Crystal  Case  Method  Remark  E(+1/0) − EV, with EV of amorphous In2O3 [eV]
defect complex of Sn_In and F near the interface of amorphous HfO2 on amorphous In2O3  z = 6.6 Å into amorphous In2O3, with z = 0 at interface 1  hybrid DFT (HSE06)  one site in one model; a metastable level; the glass itself may hold the carrier; the passivant doesn't stay bonded at the defect; includes a wider rearrangement of the stack; this method missed its lab check  1.37